Computed values

Mn-Fe-Ir-Ga compound MnFeIrGa (F4̄3m); r2SCAN; net spin moment: 1.75 Bohr magnetons per atom
Ti-Ni-Zn compound Ti₂NiZn₂ (P4/nmm); r2SCAN; net spin moment: 0.00 Bohr magnetons per atom
Ba2CeS4 (Pbam); r2SCAN+rVV10; net spin moment: 0.00 Bohr magnetons per atom
Fe-Ni-Pt compound FeNi₂Pt (I4/mmm); r2SCAN; net spin moment: 1.26 Bohr magnetons per atom
Fe-Ga compound Fe₂Ga₉ (P2₁/c); r2SCAN; net spin moment: 0.00 Bohr magnetons per atom
RbFeBP₂O₈(OH) (P2₁/c); r2SCAN+U; net spin moment: 0.00 Bohr magnetons per atom
Ba-Mn-Bi compound BaMn₂Bi₂ (I4/mmm); r2SCAN+rVV10; net spin moment: 0.00 Bohr magnetons per atom
V-Zn-Ga compound V₂ZnGa (P4/mmm); r2SCAN; net spin moment: 0.00 Bohr magnetons per atom
Y-Ta-Co compound Y₂TaCo₂ (Immm); r2SCAN; net spin moment: 0.00 Bohr magnetons per atom
La-V-Sn compound LaVSn₃ (P6₃/mmc); r2SCAN; net spin moment: 0.00 Bohr magnetons per atom
Ba-Pt-Ag compound Ba₈Pt₂Ag₃ (C2/m); r2SCAN; net spin moment: 0.06 Bohr magnetons per atom
Mn4CoNi3Ge4 (Pm); r2SCAN; net spin moment: 0.00 Bohr magnetons per atom
TlSnVF₆ (thallium tin vanadium fluoride) (P1); r2SCAN+U; net spin moment: 0.22 Bohr magnetons per atom
GaCrF₄ (gallium chromium fluoride) (C2/c); r2SCAN+U; net spin moment: 0.00 Bohr magnetons per atom
Pu₃Cl₇F (Cm); r2SCAN+rVV10; net spin moment: 1.45 Bohr magnetons per atom
CaAcPuO6 (P-31c); r2SCAN; net spin moment: 0.00 Bohr magnetons per atom